We ran DFT-r2SCAN on CoV (space group #221) and found that its ρ_calc is 7.568 g/cm³, its average nearest-neighbor distance is 2.502 Å, its unit-cell parameter a is 2.889 Å and its mean distance between the vanadium site and the 8 closest atoms is 2.502 Å.